PBEsol on HSE06 geometries predicts that a germanium–oxygen defect pair (Ge_Al–O_i) in α-Al2O3 [R-3c, #167] (defect charge 0, electron spin 1/2, point symmetry ~C1) (remark: this charge is never the stable one) has a summed spin population Σρ(Al) of 0.00 electrons, a summed spin population Σρ(Ge) of 0.00 electrons and a summed spin population Σρ(O) of 1.00 electrons. HSE06 hybrid DFT predicts that a technetium substitutional on aluminum (TcAl) in AlN (q = -1, S = 5/2, approximately C_3v symmetry) has a summed spin population Σρ(Al) of 0.33 electrons, a summed spin population Σρ(N) of 0.89 electrons and a summed spin population Σρ(Tc) of 3.78 electrons.